Calculated properties

We ran r2SCAN meta-GGA on LaIr2GaSi (I4mm, No. 107) and found that its La 5d orbital occupancy per atom is 2.1, its band center ε_5d − E_F of occupied La states is -2.99 eV, its La 4f orbital occupancy per atom is 0.2, its band center ε_4f − E_F of occupied La states is -2.23 eV, its Ir 5d orbital occupancy per atom is 8.0 and its band center ε_5d − E_F of occupied Ir states is -3.18 eV.